Computed values

trigonal lithium hexafluorostannate(10-10) surface (P-31m), 17.5 Å film
functional: r2SCAN+D3(BJ)
surface energy: 0.49 J m⁻²

MgNSe3, neutral Se-on-Mg antisite in a sheet, 30-atom cell, from the pure elements
functional: GGA-PBEsol
formation energy E$_{f}$: 2.83 eV

Ga2AlAsSb2 (Imm2)
functional: LAK
remark: doubtful: it includes the strain energy of another functional's geometry
formation enthalpy: -0.32 eV per atom

α-GeTe (R3m), (11-20) surface, 8.3 Å film
functional: HSE06@PBE
ionization energy: 4.71 eV

rhombohedral NbZr$_{3}$C$_{4}$ (R-3m), V$_{Zr}^{×}$ (site 2 of 2), 32-atom cell
functional: GGA-PBE
mean outward relaxation of the nearest neighbours around the defect: 0.090 angstrom
maximum host-atom displacement: 0.093 angstrom

monoclinic ordered W$_{0.25}$Mo$_{0.75}$S$_{2}$ (Cm), two-dimensional (2D) nanosheet, 1 layer
functional: GGA-PBE
conduction band minimum below the vacuum level: 4.08 eV

zinc-blende InAs (F-43m), Ge substituting for As, 1 in 16
functional: DFT-LDA
computed electronic gap between occupied and empty levels: 0.000 eV

orthorhombic ordered NbAs$_{0.5}$P$_{0.5}$ (Imm2), P$_{As}^{×}$, under +2% of biaxial strain in the (001) plane ({001} on the underlying tetragonal axes), 36-atom cell
functional: GGA-PBE
mean outward relaxation of the nearest neighbours around the defect: -0.047 angstrom
maximum host-atom displacement: 0.049 angstrom

Bi3SbS3Te3, sheet
functional: RPBE
remark: doubtful
conduction band minimum below the vacuum level: 4.76 eV

CoNiSi4 (P4/nmm), (100) surface, 5.6 Å film
functional: DFT-LDA
average DOS within approximately ±0.2 eV of the Fermi level: 0.451 states/eV per atom

trigonal ordered GaAs$_{0.5}$Sb$_{0.5}$(11-20) surface (P3m1), 10.6 Å film
functional: SevenNet-l3i5 (machine-learned potential)
surface energy: 0.41 J m⁻²

trigonal Al$_{6}$Cu$_{2}$AgCo (P3m1), V$_{Al}^{×}$ (next to 1 Ag, 6 Al, 1 Co and 3 Cu), 30-atom cell
functional: GGA-PBEsol
average DOS within approximately ±0.4 eV of the Fermi level: 0.266 states/eV per atom